Simulation summary

With r²SCAN+rVV10 with HSE06 band edges, we obtain for the NaYS2(0001)/CuInO2(01-12) interface a valence-band edge of NaYS2 above that of CuInO2 of -0.05 eV and a conduction-band edge of NaYS2 above that of CuInO2 of 1.44 eV.
With r²SCAN+rVV10 with HSE06 band edges, we obtain for P3121 GeO2(10-10) on Fd-3m MgAl2O4(111) a valence-band edge of GeO2 above that of MgAl2O4 of -0.67 eV and a conduction-band edge of GeO2 above that of MgAl2O4 of -2.51 eV.
Calculations on the LaOF(001)/SiC(110) (F-43m) interface with r²SCAN+rVV10 with HSE06 band edges yield a valence-band edge of LaOF above that of SiC of -2.61 eV and a conduction-band edge of LaOF above that of SiC of 1.56 eV.
Calculations on Pna21 CdP2(100) on Pnma CaTiO3(010) with r²SCAN+rVV10 with HSE06 band edges yield a valence-band edge of CdP2 above that of CaTiO3 of 1.81 eV and a conduction-band edge of CdP2 above that of CaTiO3 of 0.00 eV.